First-principles data

[r2SCAN] Ga2Al2N3As [Cm], -0.75% uniaxial strain along [001]: near-Fermi-level density of states (DOS, window half-width ≈ 0.2 eV) = 0.040 states/eV per atom
[PBEsol] CoCu [P-6m2]: V/N = 10.9 A^3/atom
[MACE-MPA-0 (machine-learned potential)] B2 TiPt: c11 = 93.47 GPa, c12 = 162.7 GPa, c44 = 51.93 GPa
[PBEsol] AgCuAl [P3m1], +1.2% uniaxial strain along [0001]: near-Fermi-level density of states (DOS, window half-width ≈ 0.2 eV) = 0.305 states/eV per atom, average Fermi velocity = 9.302 10⁵ m/s, uniaxial stress σ (positive in tension) = 1.858 GPa